1. SrVF4 [C2/c]: r²SCAN+U elastic modulus c11 120 GPa, elastic modulus c12 40.0 GPa, elastic modulus c13 53.6 GPa, elastic modulus c22 90.7 GPa, elastic modulus c23 57.0 GPa, elastic modulus c33 135 GPa
2. rhombohedral KIO₃: r²SCAN elastic modulus c11 53.1 GPa, elastic modulus c12 20.0 GPa, elastic modulus c13 18.8 GPa, elastic modulus c33 28.4 GPa, elastic modulus c44 19.0 GPa, elastic modulus c14 4.9 GPa
3. Al₅RuSc [#123]: r²SCAN elastic modulus c11 215 GPa, elastic modulus c12 35.7 GPa, elastic modulus c13 72.2 GPa, elastic modulus c33 191 GPa, elastic modulus c44 87.8 GPa, elastic modulus c66 51.7 GPa
4. Ga₃Cu₂Sc₃ [#63]: r²SCAN elastic modulus c11 183 GPa, elastic modulus c12 59.7 GPa, elastic modulus c13 65.0 GPa, elastic modulus c22 168 GPa, elastic modulus c23 61.7 GPa, elastic modulus c33 164 GPa
5. VCdF₆ [#2]: r²SCAN+U elastic modulus c11 34.6 GPa, elastic modulus c12 -2.2 GPa, elastic modulus c13 18.1 GPa, elastic modulus c22 37.5 GPa, elastic modulus c23 19.3 GPa, elastic modulus c33 58.0 GPa
6. Ti₃In₂S₈ [#12]: r²SCAN elastic modulus c44 28.0 GPa, elastic modulus c55 23.1 GPa, elastic modulus c66 26.3 GPa, elastic modulus c15 5.3 GPa, elastic modulus c25 -7.1 GPa, elastic modulus c35 -8.8 GPa
7. SrVF5 [P21/c]: r²SCAN+U elastic modulus c46 0.1 GPa
8. ordered Zr₀.₅Ti₀.₅Te₂ [#10]: r²SCAN+rVV10 elastic modulus c11 76.9 GPa, elastic modulus c12 18.1 GPa, elastic modulus c13 13.7 GPa, elastic modulus c22 79.8 GPa, elastic modulus c23 13.1 GPa, elastic modulus c33 34.7 GPa
9. Bi₄AuPd₅ [#79]: r²SCAN (remark: elastically unstable) elastic modulus c11 140 GPa, elastic modulus c12 93.9 GPa, elastic modulus c13 85.5 GPa, elastic modulus c33 137 GPa, elastic modulus c44 -8.4 GPa, elastic modulus c66 19.0 GPa
10. Al₂GaZnBa [#107]: r²SCAN elastic modulus c11 104 GPa, elastic modulus c12 20.4 GPa, elastic modulus c13 43.8 GPa, elastic modulus c33 85.3 GPa, elastic modulus c44 56.5 GPa, elastic modulus c66 40.7 GPa
11. Ta3WB4 [Pm]: r²SCAN elastic modulus c46 -1.9 GPa
12. Pd₈Fe₂Te [#12]: r²SCAN elastic modulus c44 58.6 GPa, elastic modulus c55 24.2 GPa, elastic modulus c66 55.8 GPa, elastic modulus c15 -16.7 GPa, elastic modulus c25 2.4 GPa, elastic modulus c35 8.2 GPa